Calculated properties

SmSbTe in P4/nmm; r²SCAN; volume: 29.4 Å³/atom
ZrFeSbO6 in P21/c; HSE; calculated least direct gap: 3.93 eV
LaRhF6 in R-3; r²SCAN; electronic permittivity by r2SCAN: 2.66
Mn6Sr12O23 in P-1; Boltzmann equation in r2SCAN+U (remark: without scattering by spins); ratio of the best direction's lattice thermal conductivity to the worst's at 300 K by the Boltzmann equation in r2SCAN+U: 1.29; lattice thermal conductivity in its worst direction at 300 K by the Boltzmann equation in r2SCAN+U: 5.14 W/(m K); mean lattice thermal conductivity in r2SCAN+U at 300 K: 5.84 W/(m K)
Cd6GeO8 in Fm-3m; r²SCAN; lattice thermal conductivity in its best direction at 300 K by the Boltzmann equation in r2SCAN: 5.01 W/(m K)
wolframite WNiO4; harmonic phonons in HSE06 (as a correction to r2SCAN's, with PBEsol+U's Born charges); root-mean-square displacement of O along one axis at 298 K by HSE06: 0.073 Å; mean frequency of O's phonons by HSE06: 491 cm⁻¹
Rb2S5 (011) in P212121; r2SCAN+rVV10; surface energy: 0.26 J/m2
Sr3Sc(BO3)3 in R-3; r²SCAN; density: 4.13 g/cm³; energy above competing phases: -22 meV/atom; cohesive energy: 6.53 eV/atom
Ga2SbS4 in P4/nnc; r2SCAN+rVV10; lattice thermal conductivity in its best direction at 300 K by the Boltzmann equation in r2SCAN: 4.88 W/(m K)
TlYTe4 in P4/nbm; an optimally tuned hybrid (PBE-based); tuned share of exact exchange at short range: 25.5 %; spread of the Wannier function that it's tuned on: 5.01 Å²
Sn2Sr5As6 in Pbam; r2SCAN+rVV10; bulk modulus: 45 GPa
AgPt4Fe3 in P4/mmm; r²SCAN; bulk modulus: 199 GPa